Calculated properties

Task: estimate the r²SCAN + spin-orbit coupling result for SrPtIn (Pnma) (r2SCAN structure, axes b < a < c).
Answer: ballistic conductance per unit area across the (001) plane 0.260 ×10¹⁵ S/m², ballistic conductance per unit area across the (100) plane 0.296 ×10¹⁵ S/m², ballistic conductance per unit area across the (010) plane 0.490 ×10¹⁵ S/m², ballistic conductance per unit area across the (110) plane 0.458 ×10¹⁵ S/m², ballistic conductance per unit area across the (101) plane 0.287 ×10¹⁵ S/m² and ballistic conductance per unit area across the (011) plane 0.449 ×10¹⁵ S/m²

Task: estimate the r²SCAN result for an H atom (neighbours Zn at 1.71 Å (which has 3 O), Zn at 2.00 Å (5 O); nearest O at 2.22 and 2.42 Å) with the most spin in its sphere at interstitial H (charge 0; as H on metal; nearest metals Zn at 1.7 Å, Zn at 2.0 Å, Ga at 2.7 Å, Zn at 2.9 Å and In at 3.2 Å) in InGaZnO₄ (amorphous) (remark: a learned potential made the glass; this form is never the stable one in HSE06).
Answer: s-channel spin population in the atom's projector augmented-wave sphere 0.229 electrons

Task: estimate the rev-vdW-DF2 result for the CHOH adsorbate on Ni(111).
Answer: minimum bond length from adsorbed-species carbon to surface nickel 1.92 Å, minimum bond length from adsorbed-species hydrogen to surface nickel 1.68 Å, d(C–H) in the adsorbate 1.19 Å, d(C–O) in the adsorbate 1.36 Å and d(O–H) in the adsorbate 0.98 Å

Task: estimate the PBEsol result for the band of the bend of NH bonded to two Si (the 2nd highest in wavenumber of 3 such; one mode per cell) at the reacting site after the step N-H* + SiMe2(NMe2)2 → N-SiMe2(NMe2)* + HNMe2 on β-Si₃N₄(0001) with 6.0 NH₂/nm² and 6.0 NH/nm² (1.5 nm² per periodic cell) (remark: not checked against measurements; the product may have lower forms; rough, from few k-points).
Answer: IIR per cell (in-plane, x + y) 230 km/mol

Q: What does PBEsol give for polar orthorhombic (Pca21) HfO2 with Si on 6.25% of the cation sites (stress-free, one quasi-random Hf30Si2O64 cell, uniform polarization reversal with the polar and spacer layers swapping roles) (remark: not checked against measurements)?
A: The ferroelectric switching barrier is 38.1 meV per formula unit, the reaction energy of polarization switching, E_final − E_initial, without dopant rearrangement is 1.7 meV per formula unit and the spontaneous polarization Ps (half the switched charge along c) is 42.2 μC/cm².

Q: What does r²SCAN-D4//ωB97X-D3(BJ) give for gaseous BMe2(NMe2) (name: (dimethylamino)dimethylborane) (remark: not checked against measurements)?
A: The adiabatic ionization energy is 8.07 eV.

Q: What does DLPNO-CCSD(T)/CBS//B3LYP-D4 plus ωB97M-V/SMD solvation give for the breaking of the Si-O bond in a cluster model of SiO₂, SiF₃-OSi(OH)₃, on reaction with HF in the aqueous phase (associative pathway, 3 additional explicit waters, etchant concentration 1 mol/L) (remark: this method missed its lab check; the change with temperature is unreliable)?
A: The common logarithm of the transition-state theory (TST) rate per bond per second in 1 molar etchant at 80 °C is 5.8.

Task: estimate the r²SCAN result for model 2 of the a-SiO₂/a-InGaZnO₄ interface with a nearby oxygen vacancy (1.8 Å into the amorphous SiO2 from interface 1, total charge 0, reaction: Si-Si + a free H atom → Si• + H-Si, or a bridge of H) (remark: one path at one site in one model; may include a change elsewhere in the stack; not checked against measurements).
Answer: forward barrier height 0.06 eV, activation energy of the reverse reaction 2.60 eV and reaction energy, ΔE -2.54 eV

Q: What does optB88-vdW//rev-vdW-DF2 give for the reaction Al(N(CH3)2)* + H* → Al* + HN(CH3)2* on Al/Co-terminated CoAl(110) (remark: this method puts whole depositions too far uphill)?
A: The reaction energy with each species adsorbed separately is 1.00 eV.

Q: What does optB88-vdW//rev-vdW-DF2 give for the reaction MoO2I2(g) + 3/2 HCHO(g) → Mo(s) + 3/2 CO2(g) + 1/2 H2O(g) + 2 HI(g) (remark: this method missed its lab check, putting depositions too far uphill)?
A: The ΔE_elec of reaction is 0.32 eV, the reaction Gibbs energy at 200 °C with all gaseous species at partial pressures of 1 bar is -0.55 eV, the reaction Gibbs energy at 300 °C with all gaseous species at partial pressures of 1 bar is -0.71 eV and the reaction Gibbs energy at 400 °C with all gaseous species at partial pressures of 1 bar is -0.87 eV.

Task: estimate the RPBE//rev-vdW-DF2 result for the reaction 2 PtF6(g) + SiH2I2(g) → Pt2Si(s) + 6 F2(g) + H2(g) + I2(g) (remark: this method missed its lab check, putting depositions too far uphill).
Answer: ΔE_elec of reaction 14.39 eV, reaction Gibbs energy at 200 °C with all gaseous species at partial pressures of 1 bar 11.12 eV, reaction Gibbs energy at 300 °C with all gaseous species at partial pressures of 1 bar 10.49 eV and reaction Gibbs energy at 400 °C with all gaseous species at partial pressures of 1 bar 9.86 eV

Task: estimate the ωB97M-V//ωB97X-D3(BJ) result for the gas-phase dissociation Ir(MeCp)(C4H6) → Ir(MeCp) + 1,3-C4H6 (ligand: butadiene) (remark: not checked against measurements).
Answer: ΔE_diss(0 K) 4.72 eV

Task: estimate the r²SCAN result for an In atom (bonded to 5 O at 2.07 to 2.19 Å) in amorphous In-Ga-Zn oxide (In:Ga:Zn = 3:2:1) (defect-free, quenched sample 1) (remark: such values missed their lab check, which had only other elements; a learned potential made the glass).
Answer: QCC C_Q for In-115 194 MHz and quadrupole asymmetry parameter η 0.58

Q: What does transition-state theory on rev-vdW-DF2//r²SCAN+rVV10 give for the reaction Ru(tmm)(CO)3 → Ru(tmm)(CO)2* + CO (Ru(tmm)(CO)3 = tricarbonyl(trimethylenemethane)ruthenium) at a full inhibitor layer of butylphosphonic acid (bound by BuPO3H2 + OH* → PC4H10O3* + H2O; 5.6 per nm²), less one molecule per cell, on Cu₂O(100) with 5.6 bridging OH per 100 Å² (model for the native oxide on copper) (A = 1.43 nm², P = 10 Pa) (remark: not checked against measurements; a structure isn't fully relaxed; a surface atom is drawn up, over an unknown barrier; from a constrained structure, not a true saddle; the final products' energy is unknown; the reference layer relaxed to a lower form; with estimated vibrations)?
A: The log10(net TOF / s⁻¹) at 150 °C, without competing reactions is -44.7, the log10(net TOF / s⁻¹) at 250 °C, without competing reactions is -36.4 and the log10(net TOF / s⁻¹) at 350 °C, without competing reactions is -30.8.

Task: estimate the r²SCAN+rVV10 result for the polar Pca2₁ phase of HfO₂ with 6.25 cat.% Y and 6.25 cat.% Nb ((001) film, in-plane biaxial strain +2%, a single quasi-random Hf₂₈Y₂Nb₂O₆₄ configuration) (remark: not checked against measurements).
Answer: lattice parameter a 5.345 Å, b-axis lattice parameter 5.131 Å and lattice parameter c 5.000 Å

Q: What does r²SCAN+rVV10 give for one vanadium atom on an unsupported, defect-free monolayer of 1T-PtS₂ (remark: this method missed its lab check)?
A: The E_sheet + E_free atom − E_sheet+atom at the most stable site is 4.72 eV, the energy at the penetration transition state, referenced to the free atom is -2.79 eV, the energy at the most stable site relative to bulk V is 0.19 eV and the energy relative to bulk V at the transition state for passing through is 2.12 eV.

Task: estimate the r²SCAN+rVV10 result for MoCl5 adsorbed on a full inhibitor layer of trimethoxy(propyl)silane (bound by Si(nPr)(OMe)3 → SiC5H13O2* + CH2O* + ½ H2; 2.0 per nm²), less one molecule per cell, on bare W(110) (1.48 nm² cell) (remark: not checked against measurements; the reference layer relaxed to a lower form).
Answer: adsorption energy for molecular (undissociated) adsorption, negative if favourable -6.79 eV

Q: What does PBEsol give for a single Ru adatom at an A step (with a square microfacet), with Zn in every third site of its edge, of Ru(0001) (remark: the same calculation in r2SCAN+rVV10 missed its lab check on metal adatoms; the adatom is metastable, as it's lower once it enters or rearranges the surface; the added element's arrangement is assumed)?
A: The adsorption energy of the adatom attached to the step from the lower terrace, free-atom reference (negative = bound) is -7.402 eV.

Q: What does CCSD(T)//ωB97X-D3(BJ) give for F⁻ production by DEA to gas-phase MoOF₂ with MoOF as the neutral fragment (remark: not checked against measurements; some of this molecule's thresholds have a large triples correction)?
A: The thermochemical threshold at 0 K is 2.16 eV.

Task: estimate the PBE0-D3(BJ)//ωB97X-D3(BJ) result for the gas-phase dissociative ionization e⁻ + ZnMeCl → ZnCl⁺ + CH3 + 2 e⁻ (remark: not checked against measurements).
Answer: thermochemical threshold at 0 K 12.07 eV

Q: What does HSE06 on r²SCAN+rVV10 geometries give for wurtzite ZnO with Mg on 33.3% of the cation sites (stress-free, one quasi-random Zn32Mg16O48 cell, uniform polarization reversal through the layered hexagonal structure)?
A: The calculated electronic band gap (at the transition state) is 3.37 eV.

Task: estimate the LAK on r²SCAN geometries result for an O atom (bonded to 3 In and 1 Zn at 1.96 to 2.25 Å) in amorphous 10:1:1 indium-gallium-zinc oxide (quenched structure 2, no defects) (remark: such values missed their lab check; a learned potential made the glass).
Answer: nuclear quadrupole coupling constant C_Q of ¹⁷O 2.29 MHz

Q: What does r²SCAN-D4/SMD//B3LYP-D4 give for the aqueous cleavage of the Si-O bond of SiF3-OSO2OH (a cluster model of SiO2 in sulfuric acid) by water (associative reaction in pure water with 3 more waters included explicitly) (remark: this method missed its lab check)?
A: The ΔGRC relative to isolated reactants (T = 25 °C) is -62.5 kJ/mol, the Gibbs energy of activation Δ‡G for TS1 measured from the isolated reactants (formation of the Si-O bond, 25 °C) is -50.9 kJ/mol, the free energy of intermediate 1 (adduct) at 25 °C with respect to the separated reactants is -62.6 kJ/mol, the Gibbs free energy of the second transition state (H transfer) relative to the separated reactants at 25 °C is -53.9 kJ/mol, the G_rel of intermediate 2 (adduct, 25 °C, reference: reactants at infinite separation) is -76.8 kJ/mol and the G_rel of the 3rd TS (Si-O bond-breaking step, T = 25 °C, zero at isolated reactants) is -61.5 kJ/mol.

Task: estimate the transition-state theory on RPBE//r²SCAN+rVV10 result for the reaction N-GaMe2* + NH2 → N-GaMe(CH2)* + NH3 (hydrogen abstraction by a radical; following N-H* + GaMe3 → N-GaMe2* + CH4; the grafted Ga is bonded to one N and one NH2 of the surface) on NH₂/H-terminated GaN(101̄0) (one NH₂ per surface Ga, one H per surface N) (A_cell = 0.99 nm²) (remark: not checked against measurements).
Answer: decadic logarithm of the rate of passage over the barrier (s⁻¹ per empty site) starting from gas at 1 Torr and 100 °C 0.8, decadic logarithm of the rate of passage over the barrier (s⁻¹ per empty site) starting from gas at 1 Torr and 200 °C 1.2, decadic logarithm of the rate of passage over the barrier (s⁻¹ per empty site) starting from gas at 1 Torr and 300 °C 1.5 and decadic logarithm of the rate of passage over the barrier (s⁻¹ per empty site) starting from gas at 1 Torr and 400 °C 1.7

Task: estimate the HSE06 result for interstitial C inside the layer in free-standing monolayer 1T-HfS2 (remark: the same atoms are lower as another defect; not checked against measurements).
Answer: formation energy when neutral (from graphite) 4.19 eV

Q: What does r²SCAN give for RuAl (CsCl prototype), Σ5 (210)[001] symmetric tilt GB, Ru on Al site (preferred site, one antisite in every 1.19 nm²)?
A: The nearest-neighbor Ru-Ru separation around the Ru antisite is 2.56 Å, the closest Ru-Al contact of the antisite atom is 2.76 Å, the Ru-antisite Bader charge is -0.05 e, the Hirshfeld-partitioned magnetic moment of the antisite Ru is 0.76 μB and the volume of the Voronoi cell centered on the antisite Ru atom is 14.2 Å3.

Task: estimate the r²SCAN+rVV10 result for polar orthorhombic (Pca21) Hf0.5Zr0.5O2 with Ge on 6.25% of the cation sites ((001) film at 0% biaxial strain, one quasi-random Hf15Zr15Ge2O64 cell).
Answer: average Born effective charge of Ge 4.43 e, average Born effective charge of Hf 5.24 e, average Born effective charge of Zr 5.31 e and average Born effective charge of O -2.61 e

Task: estimate the B2GP-PLYP-D3(BJ)//ωB97X-D3(BJ) result for the gas-phase dissociative electron attachment e⁻ + GaMe2Cl → GaMe2⁻ + Cl (remark: not checked against measurements).
Answer: thermochemical threshold at 0 K 3.77 eV

Q: What does r²SCAN+rVV10 give for the reaction SiH3CH3(g) → SiH2CH3* + H* (dissociative adsorption; SiH2CH3 goes to the Sb atom and H to the Si atom) at the two atoms of one dimer (bare Si and bare Sb) on 2×1 reconstruction of the clean Si(001) surface (in-plane supercell area 2.36 nm²) (remark: not checked against measurements)?
A: The adsorption energy before reaction (negative if bound) is -0.42 eV and the product energy referenced to the separated reactants is -0.90 eV.

Q: What does r²SCAN with HSE06 band edges give for a Ga-for-Si substitution in Si₂CN₄ (Aea2) (μ_Ga = -1.3 eV and μ_Si = -2.98 eV, referenced to the elements) (remark: the host itself is unstable; the chemical potentials are unsure; not checked against measurements)?
A: The E_f(q = -1, EF = E_VBM) is 3.19 eV and the formation energy ΔEf with the Fermi level at the center of the bandgap is 0.30 eV.

Q: What does r²SCAN give for wurtzite GaN with Zn on 25% of the cation sites and Ti on 25% of the cation sites (stress-free, one quasi-random Ga24Zn12Ti12N48 cell) (remark: the same calculation in r2SCAN+rVV10 missed its lab check)?
A: The in-plane optical dielectric constant (perpendicular to c) is 6.46 and the high-frequency dielectric constant parallel to the c axis is 6.67.

Task: estimate the LDA result for AlN (wurtzite), Mg content 8.33% and Zr content 8.33% of cation sites ((0001) film, -1% biaxial strain, one Al₄₀Mg₄Zr₄N₄₈ SQS, single-domain) (remark: not checked against measurements).
Answer: elastic stiffness constant C11 358 GPa, elastic stiffness constant C12 157 GPa, elastic stiffness constant C13 124 GPa, elastic stiffness constant C33 317 GPa and elastic stiffness constant C44 96 GPa